DFT results

compound & system & method & remark & charge state with the lowest formation energy at every Fermi level in the GaN gap [e] \\
\hline
Ga3-coordinated Se that takes the place of an N dangling-bond atom near the interface of HfO₂ deposited on GaN(0001) & 1.2 Å into the GaN from interface 2, the N face, (000-1), of GaN against HfO2 & HSE06 hybrid DFT & one site in one model; shallow levels aren't counted & 0.00 \\
O replacing N near the interface between an Al₂O₃ overlayer and GaN(0001) & 1.1 Å into the GaN from interface 2, the N face, (000-1), of GaN against Al2O3, at a site bonded to 1 Al + 3 Ga & r2SCAN meta-GGA & one site in one model; shallow levels aren't counted & 1 \\
Ga dangling bond with three N back-bonds plus an added H atom near the interface between Si₃N₄ and the polar faces of GaN & 0.6 Å into the GaN from interface 1, the Ga face, (0001), of GaN against Si3N4 & r2SCAN meta-GGA & one site in one model; shallow levels aren't counted; a lower structure may be missing; a form with H as a separate proton is probably lower & 0.00 \\
N vacancy with added 2 F near the interface of pseudomorphic Al0.25Ga0.75N on GaN(0001) & 1.0 Å into the Al0.25Ga0.75N from interface 1, the Ga face, (0001), of GaN against Al0.25Ga0.75N & r2SCAN meta-GGA & one site in one model; shallow levels aren't counted & 1 \\